Calculated properties

monoclinic Ga3AgLa3 in C2/m / DFT-r2SCAN / C46: -2.5 GPa